Simulation summary

## perovskite-type SrTiO3 in which barium replaces 4 of the strontium atoms in 8 formula units, one quasi-random cell, (111) film clamped to the lattice of SrRuO3, space group Cc, pseudocubic axes a ≤ b ≤ c
PBEsol on r2SCAN+rVV10 geometries results
remark: not checked against measurements; for one orientation of the dopants
mean Born effective charge Z*aa of Sr: 2.59 e
average Born effective charge of Sr along the b axis: 2.59 e
Born effective charge along c averaged over all Sr ions: 2.58 e
mean Born effective charge Z*aa of Ba: 2.77 e
average Born effective charge of Ba along the b axis: 2.77 e
Born effective charge along c averaged over all Ba ions: 2.79 e